First-principles data

Crystal  Space group  Method  Result
Hf2SiO6  P-1  r2SCAN  average volume per atom 11.9 A^3/atom
Cs2(O3)2(O2)Cl2  Cmmm  HSE06  computed E_g (direct) 1.49 eV; computed E_g^SOC 1.47 eV
LaTi3O6  Cm  r²SCAN+U  average volume per atom 11.8 A^3/atom
AgZn2InS4  P-3m1  r²SCANh  ΔH_f -0.79 eV/atom